Computed values

FrAgCu2TeSe in #8, superlattice with 1/1 periodicity
functional: PBEsol+U+SOC
mh* (harmonic average over directions): 0.608 mₑ

BaScCuSe3 in #63
functional: vdW-DF2
mh* (harmonic average over directions): 0.438 mₑ

SrSnPbTe3 in #44
functional: DFT-PBEsol
remark: doubtful
mh* (harmonic average over directions): 0.183 mₑ

Li2PbGeTe3Se in #8
functional: optPBE-vdW
mh* (harmonic average over directions): 0.515 mₑ

Zr2SnS2Se4 in #156
functional: r²SCAN+D3(BJ)-ATM
mh* (harmonic average over directions): 0.299 mₑ

Bi4As2Se3 in P-3m1
functional: DFT-r2SCAN
mh* (harmonic average over directions): 0.629 mₑ

Ba2MnH7 in #8
functional: HISS+SOC
remark: doubtful
mh* (harmonic average over directions): 9.013 mₑ

MgSiPSb in #24
functional: r²SCAN+D4+SOC
mh* (harmonic average over directions): 0.302 mₑ

K3Ta2NbO9 in #164
functional: r²SCAN+D3(BJ)-ATM
remark: doubtful
mh* (harmonic average over directions): 1.470 mₑ

CdTa2O6 in #44
functional: DFT-r2SCAN
mh* (harmonic average over directions): 1.971 mₑ

Hg2Mg3S2Te3 in #44
functional: DFT-PBEsol
mh* (harmonic average over directions): 0.209 mₑ
GH: 13.84 GPa
VRH Young's modulus: 37.60 GPa
Poisson's ratio (Voigt–Reuss–Hill average): 0.359
isotropic aggregate VP: 3.462 km s⁻¹

KRhSe2 in #166
functional: revTPSS
mh* (harmonic average over directions): 1.243 mₑ